Computed values

formula, symmetry, case, method, remark, "relaxed work of separation (both faces together, in the 1×1 cell) [J/m²]", "rigid work of separation (both faces together, unrelaxed) [J/m²]", "peak traction (in rigid separation, estimated at r2SCAN's peak opening) [GPa]"
Cu, Fm-3m, "cleavage along the (110) plane, cleaved between atomic layers spaced 1.26 Å apart", r2SCAN+rVV10 on r2SCAN geometries, not checked against measurements, 4.26, 4.38, 24.3